[WC] Y2RhAl4Ge2 (I4/mmm): D(E) averaged from about 0.2 eV below to about 0.2 eV above E_F = 0.280 states/eV per atom
[DFT (PBEsol)] Sc3Ir2Ga4, (001) slab, about 14 Å thick (on the ordered crystal's own axes), with Al for the outermost Ga: D(E) averaged from about 0.2 eV below to about 0.2 eV above E_F = 0.564 states/eV per atom
[BLYP] Sc4Si3 (I-43d), neutral B interstitial, 28-atom cell: D(E) averaged from about 0.4 eV below to about 0.4 eV above E_F = 0.514 states/eV per atom
[vdW-DF-cx] (100)-oriented Y5PtS4 surface (I4/mmm, No. 139), 3.9 Å film: vacuum work function = 2.6 eV
[DFT (PBEsol)] PdAu4In (C2/m, No. 12): Debye characteristic temperature from elastic data = 180.9 K
[hybrid DFT (HSE06)] Sn6SiGe3 (Imm2, No. 44): theoretical electronic band gap = 0.0 eV
[LAK] RbCdBiCl6 (P312, No. 149) (remark: doubtful: it includes the strain energy of another functional's geometry): formation enthalpy = -1.6 eV atom⁻¹
[hybrid DFT (HSE06)] Ba3Zr2TiO9 (P-3m1), neutral Ba interstitial, 30-atom cell, from the pure elements (remark: doubtful: it includes the strain energy of another functional's geometry): ΔE_f = 8.6 eV
[DFT (r2SCAN)] TaW3Mo3N7 (Cm, No. 8), neutral tungsten vacancy (site 1 of 3), 42-atom cell: D(E) averaged from about 0.4 eV below to about 0.4 eV above E_F = 0.390 states/eV per atom
[DFT (LDA)] KTiO6I (P312, No. 149) (remark: doubtful): directionally averaged hole effective mass (harmonic mean) = 5.385 m₀
[hybrid DFT (HSE06)] Rb2CdSn (Cmcm, No. 63), neutral rubidium interstitial, 32-atom cell, from the pure elements (remark: doubtful: it includes the strain energy of another functional's geometry): ΔE_f = 1.3 eV
[HSEsol] EuHgPb (P63mc): theoretical electronic band gap = 0.0 eV
[DFT (r2SCAN)] RhPdZnGa, (110) slab, about 8 Å thick, with Al for the outermost Ga (remark: doubtful): D(E) averaged from about 0.2 eV below to about 0.2 eV above E_F = 0.358 states/eV per atom
[r2SCAN+D3(BJ)] SrYCuS3 (P21/m), (010) surface, 7.7 Å film: VBM depth below vacuum = 4.9 eV
[MS2] fluorite-type PtSn2, vanadium at the tin position, 1 in 16 (remark: doubtful: it includes the strain energy of another functional's geometry): substitutional energy = 0.5 eV
[PET-MAD-S 1.6 (machine-learned potential)] ZnSn2Bi (R3m, No. 160): B_0 = 50 GPa
[DFT (r2SCAN)] (11-20)-oriented SrRhAs surface (P63/mmc, No. 194), 4.2 Å film: mean NN distance = 2.559 Å, slab thickness between the outermost nuclei = 2.217 Å, smallest interatomic separation = 2.276 Å
[DFT (PBEsol)] RuNi2Cu (P-6m2, No. 187): minimum optical phonon frequency ω_min at the Γ point (imaginary modes negative) = 99.50 cm-1
[hybrid DFT (HSE06)] Hg2Zn2S3Se (Cm, No. 8), iodine at the selenium position, 1 in 4: theoretical largest energy gap near the Fermi level = 1.156 eV, theoretical HOMO-LUMO energy gap ΔE_HL = 0.000 eV
[hybrid DFT (HSE06)] Ca3UO6 (R-3, No. 148): theoretical largest energy gap near the Fermi level = 4.180 eV, theoretical HOMO-LUMO energy gap ΔE_HL = 4.180 eV
[HISS] InAlAsSb (R3m), (11-20) surface, 4.3 Å film (remark: doubtful: it includes the strain energy of another functional's geometry): surface energy per unit area = 0.5 J m⁻²
[r2SCAN+SOC] AgInSeTe (R3m, No. 160), sulfur at the tellurium position, 1 in 7 (remark: doubtful: it includes the strain energy of another functional's geometry): substitutional energy = -0.5 eV
[HISS] Ti5Zn4Al (P4/mmm), (110) surface, 7.9 Å film: D(E) averaged from about 0.2 eV below to about 0.2 eV above E_F = 0.316 states/eV per atom, spin polarization ratio near the Fermi energy = -16.72 %, highest spin moment of any atom = 1.608 μ_B
[vdW-DF-C09] Sc3In3TiSe8 (R-3m, No. 166), cadmium at the indium position, 1 in 6 (remark: doubtful: a missing or small moment may come from starting with too little spin, or none): net spin magnetisation per cell = 0.000 μ_B, highest spin moment of any atom = 0.000 μ_B
[DFT (r2SCAN)] HfZrIr6B (F-43m, No. 216): formation enthalpy = -0.9 eV atom⁻¹
[DFT (PBEsol)] PdAu3In2 (C2/m), (100) surface, 11.9 Å film: mean NN distance = 2.752 Å, slab thickness between the outermost nuclei = 11.28 Å, smallest interatomic separation = 2.644 Å
[BEEF-vdW] La2Pd4AgSi3 (P-4m2): D(E) averaged from about 0.4 eV below to about 0.4 eV above E_F = 0.597 states/eV per atom
[r2SCAN+SOC] (110)-oriented RuPtP surface (F-43m, No. 216), 7.8 Å film: surface energy per unit area = 1.8 J m⁻²
[DFT (PBEsol)] (001)-oriented Ti2TaW2Mo4 surface (C2/m, No. 12), 13.4 Å film: vacuum work function = 4.6 eV
[PET-OMat-S (machine-learned potential)] W3RuIr2 (P4/mmm, No. 123): minimum optical phonon frequency ω_min at the Γ point (imaginary modes negative) = 82.23 cm-1
[DFT (PBEsol)] RhCu3 (I4/mmm), Ag substituting for Cu (site 1 of 2), 1 in 24: D(E) averaged from about 0.4 eV below to about 0.4 eV above E_F = 0.889 states/eV per atom
[r2SCAN+SOC] Ba2SrCl6 (Immm), (110) surface, 8.2 Å film: surface energy per unit area = 0.2 J m⁻²